- cubic copper indium scandium oxide CuIn4ScO8 [F-43m]: MACE-MPA-0 (machine-learned potential) bulk modulus 121 GPa
- monoclinic potassium thallium oxide KTlO [C2/m], +1.6% strain along [100], no Poisson relaxation: vdW-DF hole effective mass (harmonic mean over directions) 2.049 m_0, ΔE vs. the undeformed cell 0.583 meV atom⁻¹, uniaxial stress σ (positive in tension) 0.418 GPa
- B8 AlAs, (0001)-plane biaxial strain: +2%, cell clamped out of plane: r²SCAN electronic density of states near the Fermi level (within about 0.2 eV) 0.139 states/eV per atom, ΔE vs. the undeformed cell 9.314 meV atom⁻¹, mean in-plane normal stress in the tension-positive convention 4.011 GPa
- chalcopyrite CuAlTe2, uniaxial strain ∥ [100]: -0.8%: HSE06 calculated minimum direct band gap 2.222 eV, ΔE vs. the undeformed cell 0.288 meV atom⁻¹, uniaxial stress σ (positive in tension) -0.529 GPa [measured: unstrained CuAlTe2 (chalcopyrite, I-42d): band gap = 2.06 eV (300 K)]